Computed values

Crystal	Case	Theory	Remark	Result
*TiCl₄ → *TiCl₃ + *Cl on C54-TiSi₂(111) (Si-terminated)	-	optB88-vdW//rev-vdW-DF2	the same calculation in rev-vdW-DF2 missed its lab check	reaction barrier measured from the adsorbed reactant 0.21 eV; transition-state energy relative to the gas-phase reactant -0.58 eV
a-In–Ga–Zn–O with cation ratio In:Ga:Zn = 4:2:3	metal atom (of those within 4 Å) whose 1s level changes most at interstitial H (charge +1)	LAK ΔSCF on r²SCAN geometries	not checked against measurements; a learned potential made the glass; some sites include a lasting rearrangement of the glass	intersite spread in the chemical shift of the Zn 2p photoelectron binding energy (1σ, restricted to the 11 sites where that atom is Zn) 0.22 eV